First-principles data

O vacancy with added H near the interface of amorphous Al$_2$O$_3$ on ZnO(11$\bar{2}$0), ZnO side of interface 1, d = 0.5 Å; DFT-HSE06 (remark: one site in one model; the passivant doesn't stay bonded at the defect; its depth differs with its charge; this method missed its lab check); transition level above valence band of ZnO (+3/+1) 1.98 eV